Simulation summary

C10H8N2S in P-1, P = 1.5 GPa by rVV10 (remark: without LO-TO splitting) -> highest-frequency Γ mode without LO–TO splitting 3155 1/cm